Simulation summary

formula & case & functional & remark & result \\
\hline
free-standing (-111) slab of monoclinic (P21/c) ZrO$_{2}$ with 5 cation layers & clean slab with optimized in-plane lattice vectors, areas as cleaved & r²SCAN+rVV10 & not checked against measurements & surface formation energy (mean of both faces) 1.33 J/m²; excess energy over the monoclinic bulk crystal (space group P21/c) 369.3 meV per cation; vacuum-level difference ΔE$_{vac}$ between the two sides (absolute value) 0.00 eV \\
polar o-phase (Pca21) HfO$_{2}$ (011) film with 8 layers of metal ions and vacuum on both sides & 2 adsorbed H$_{2}$O per face in a 37 Å² cell, negative face given 1 H⁺ taken from the positive face, polar direction c & LDA on r²SCAN+rVV10 geometries & not checked against measurements & surface formation energy (mean of both faces, relative to the crystal and free H2O at 0 K) 0.16 J/m²; energy above the monoclinic bulk (space group P21/c), with H$_{2}$O referenced to the free molecule at 0 K 95.8 meV per cation; energy of the parent bulk crystal relative to the bulk monoclinic (P21/c) phase 48.6 meV per cation \\